## rock-salt YP
PET-MAD-S 1.6 (machine-learned potential) results
bulk modulus B0: 81 GPa

## Mn2PdPtFe6 (P4mm)
MACE-MPA-0 (machine-learned potential) results
bulk modulus B0: 139 GPa

## Ni8AuCoV2 (P-4m2)
MACE-MPA-0 (machine-learned potential) results
bulk modulus B0: 212 GPa

## Ce2N2Cl5 (Cmmm)
SevenNet-0 (machine-learned potential) results
bulk modulus B0: 22 GPa

## In2BP2As (Cm)
GGA-PBEsol results
bulk modulus B0: 80 GPa

## Zr3Se2Te4 (P-3m1)
rVV10 results
bulk modulus B0: 31 GPa

## ordered MgS0.2Se0.8 (Immm)
r²SCAN results
bulk modulus B0: 69 GPa

## GdSH (P-6m2)
r²SCAN results
bulk modulus B0: 94 GPa

## Ir3Te2 (R32)
PET-OMat-S (machine-learned potential) results
bulk modulus B0: 144 GPa

## Ga5AgRu4 (P4/mmm)
GGA-PBEsol results
bulk modulus B0: 186 GPa

## CaCdCu4O6 (P21/m)
SevenNet-l3i5 (machine-learned potential) results
bulk modulus B0: 65 GPa

## Ta2TiSi3C6 (P3m1)
PET-OMat-S (machine-learned potential) results
bulk modulus B0: 186 GPa

## La2Pt2In (P4/mbm)
SevenNet-0 (machine-learned potential) results
bulk modulus B0: 81 GPa

## FeMnLu3Sb3O14 (R-3m)
PET-OMat-S (machine-learned potential) results
remark: not the ground state
bulk modulus B0: 161 GPa

## Cr2LaSiGeC (P4mm)
HSE06 results
bulk modulus B0: 124 GPa

## BaSrAgBi (F-43m)
AM05 results
bulk modulus B0: 33 GPa

## LaClAt2 (R3m)
rev-vdW-DF2 results
bulk modulus B0: 20 GPa

## PtNiSi2 (Pmc21), in the IrPtSi2 lattice
GGA-PBEsol results
bulk modulus B0: 122 GPa

## Zn5HgS5Se (P3m1)
r²SCAN results
bulk modulus B0: 72 GPa

## ordered Ge1.5Si0.5C (Cm)
GFN1-xTB (tight binding) results
bulk modulus B0: 110 GPa

## Tl2PdIr2FeTi2 (P-4m2)
HSE06 results
bulk modulus B0: 192 GPa

## In4GeO4 (Cmc21)
SevenNet-l3i5 (machine-learned potential) results
bulk modulus B0: 41 GPa

## Ga3InPAs2Sb (P1)
PET-OMAD-S (machine-learned potential) results
bulk modulus B0: 59 GPa

## Ni7Co (P-6m2)
GGA-PBEsol results
bulk modulus B0: 231 GPa

## ScInTe2 (R-3m)
GGA-PBEsol results
bulk modulus B0: 38 GPa

## Al2CO (R-3m)
MACE-MPA-0 (machine-learned potential) results
bulk modulus B0: 182 GPa

## Ru4Au5 (I4/mmm)
SevenNet-l3i5 (machine-learned potential) results
bulk modulus B0: 161 GPa

## Ir3NiMn4 (I4/mmm)
MACE-MPA-0 (machine-learned potential) results
bulk modulus B0: 210 GPa

## Ni3Ti3Si2Ge (P-6)
MACE-MPA-0 (machine-learned potential) results
bulk modulus B0: 167 GPa

## GeSc2S4 (Cmme)
PET-OMAD-S (machine-learned potential) results
bulk modulus B0: 70 GPa

## AlAgCo (P3m1)
EAM (force field) results
bulk modulus B0: 112 GPa

## CaGd3Se4 (Cmmm)
SevenNet-0 (machine-learned potential) results
remark: not the ground state
bulk modulus B0: 68 GPa